Calculated properties

compound & space group & functional & remark & formation energy from the elements [eV/atom] & experiment \\
\hline
In$_4$GaP$_4$Bi & Imm2 & DFT (PBEsol) & - & -0.12 & - \\
Ga$_2$AlPBi$_2$ & Imm2 & DFT (PBEsol) & - & -0.03 & - \\
LaPdGa & P$\bar{6}$m2 & r2SCAN+SOC & - & -0.88 & - \\
WReSSe3 & Pmn21 & SCAN & doubtful: it includes the strain energy of another functional's geometry & -0.37 & - \\
TiWRuC & P$\bar{6}$m2 & SevenNet-l3i5 (machine-learned potential) & - & -0.36 & - \\
Ca$_2$SnTe$_3$ & Immm & DFT (PBEsol) & - & -1.18 & - \\
Mg$_4$RhAg & P4/mmm & DFT (PBEsol) & - & -0.27 & - \\
fluorite TiO2 & Fm-3m & DFT (r2SCAN) & - & -3.05 & TiO2 (phase not stated): formation enthalpy -944.7 kJ/mol (298 K) \\
V$_3$Al & P4/mmm & DFT-LDA & - & -0.16 & - \\
HfTaPt4 & Pmmm & DFT (PBEsol) & - & -0.89 & - \\
Sc$_3$LuO$_6$ & P3m1 & LAK & doubtful: it includes the strain energy of another functional's geometry & -3.75 & - \\
ordered Hg$_{0.5}$Zn$_{0.5}$S & P3m1 & MS2 & doubtful: it includes the strain energy of another functional's geometry & -0.41 & - \\
MgHg2Se2Te & Cm & DFT (PBEsol) & - & -0.48 & - \\
Ti$_6$Ga$_2$N & P$\bar{3}$m1 & hybrid DFT (HSE06) & - & -0.75 & - \\
Ga$_4$Al$_2$AsSb$_5$ & P3m1 & hybrid DFT (HSE06) & - & -0.28 & - \\
LaScCu2O2Te2 & P4mm, tetragonal & DFT (PBEsol) & - & -1.77 & - \\